Simulation summary

1. Mg/Al(100) (single adatom): transition-state theory on RPBE with r²SCAN+rVV10's prefactor (remark: the same calculation in r2SCAN+rVV10 missed its lab check on barriers) surface-diffusion hop rate per path, lowest-barrier direction, 25 °C 460000 s⁻¹, surface-diffusion hop rate per path, lowest-barrier direction, 100 °C 1.3e+07 s⁻¹, surface-diffusion hop rate per path, lowest-barrier direction, 250 °C 5.9e+08 s⁻¹, surface-diffusion hop rate per path, lowest-barrier direction, 400 °C 4.9e+09 s⁻¹
2. lone Ti adatom on Ti(0001) strained biaxially by +1.5%: transition-state theory on r²SCAN+rVV10 with PBEsol's prefactor (remark: not checked against measurements) surface-diffusion hop rate per path, lowest-barrier direction, 25 °C 6.6e+07 s⁻¹, surface-diffusion hop rate per path, lowest-barrier direction, 100 °C 4.7e+08 s⁻¹, surface-diffusion hop rate per path, lowest-barrier direction, 250 °C 4.5e+09 s⁻¹, surface-diffusion hop rate per path, lowest-barrier direction, 400 °C 1.6e+10 s⁻¹
3. a single Cr adatom on Pt(111): transition-state theory on PBEsol with r²SCAN+rVV10's prefactor (remark: the same calculation in r2SCAN+rVV10 missed its lab check on barriers) surface-diffusion hop rate per path, lowest-barrier direction, 25 °C 8.5e+09 s⁻¹, surface-diffusion hop rate per path, lowest-barrier direction, 100 °C 2.7e+10 s⁻¹, surface-diffusion hop rate per path, lowest-barrier direction, 250 °C 1e+11 s⁻¹